| formula | space group | system | theory | remark | m_e* [m0] |
|---|---|---|---|---|---|
| CsRbPb2Br6 | P4/mmm | - | HSE06 | - | 0.22 |
| trigonal RaMgSbH | No. 156 | - | HSE06 | - | 0.26 |
| triclinic Lu5Sc3C6 | No. 1 | - | HSE06 | doubtful | 0.26 |
| cubic SnHg3S4 | No. 215 | - | GGA-PBEsol | doubtful: the gap is so narrow that the bands may be inverted | 0.28 |
| cubic MoCoGa | No. 216 | - | HSE06 | - | 0.05 |
| rhombohedral H3OBr | No. 160 | sheet, 2 layers | r²SCAN+rVV10 | - | 0.47 |
| monoclinic Fr2SbAs2 | No. 12 | - | HSE06 | doubtful | 0.46 |
| monoclinic Ba2Ge2As3P | No. 5 | - | r²SCAN | doubtful | 0.34 |
| monoclinic HfSn2S4Se2 | No. 12 | sheet, 2 layers | optB86b-vdW | - | 0.62 |
| monoclinic KAuS3 | No. 15 | - | r²SCAN+D3(BJ)-ATM | - | 0.84 |
| tetragonal CsRbH2Br4 | No. 97 | - | r²SCAN | - | 0.37 |
| monoclinic Ba2GeO2S2 | No. 11 | - | N12 | - | 0.73 |
| monoclinic MgHgO2 | No. 15 | - | GGA-PBEsol | - | 0.48 |
| monoclinic HfTeSe4 | No. 12 | sheet, 1 layer | TASK | doubtful | 0.20 |
| monoclinic Hf2MoWO10 | No. 6 | - | GGA-PBEsol | - | 0.91 |
| trigonal KGeVCl6 | No. 149 | - | r²SCAN+rVV10 | doubtful | 5.65 |
| orthorhombic SrCuInSeS2 | No. 36 | - | r²SCAN | - | 0.22 |
| HfSnPtSe6 | R3 | sheet, 2 layers | rVV10 | - | 1.36 |
| tetragonal Cs2ZnSnTe4 | No. 121 | - | r²SCAN+SOC | - | 0.46 |
| monoclinic InGa2TeSe2 | No. 8 | - | r²SCAN+D3(BJ)-ATM | - | 0.14 |
| tetragonal La2PdO2 | No. 139 | - | LDA | - | 0.58 |
| trigonal InGeS3 | No. 162 | - | r²SCAN+D3(BJ)-ATM | - | 0.21 |
| cubic CsCdCl3 | No. 221 | - | LDA | - | 0.22 |
| orthorhombic Hf2N2Se | No. 71 | - | r²SCAN | doubtful | 0.45 |
| cubic NbIrCuAl | No. 216 | - | HLE17 | doubtful: the gap is so narrow that the bands may be inverted | 0.21 |
| tetragonal Hf2Ni2GaSb | No. 122 | - | r²SCAN | - | 0.57 |
| monoclinic ScNbO4 | No. 15 | - | vdW-DF2 | - | 1.42 |
| tetragonal K2TeBr4 | No. 139 | - | AM05 | - | 0.63 |
| tetragonal Fr2HgF2Cl2 | No. 139 | - | HSE06 | - | 0.49 |
| K2HgGeSe4 | I-42m | - | r²SCAN+SOC | - | 0.47 |
| tetragonal BeGeSb2 | No. 122 | - | HISS | - | 0.26 |
| cubic In6Al2PtO8 | No. 225 | - | MVS | - | 0.21 |